Calculated properties

We ran DFT-PBE on MgMn2Cu13Sn11 in C2, #5 and found that its ΔH_f is 0.00 eV per atom.

When Ni3Sn2Bi2 in C2/m (-0.75% biaxial strain in the (001) plane) is calculated with DFT-PBEsol, the a-axis length is 12.32 Å, the b lattice parameter is 4.054 Å, the c is 5.478 Å, the density is 10.50 g cm⁻³, the average nearest-neighbour interatomic distance is 2.616 Å and the shortest center-to-vertex distance in the Sn coordination polyhedron is 2.627 Å.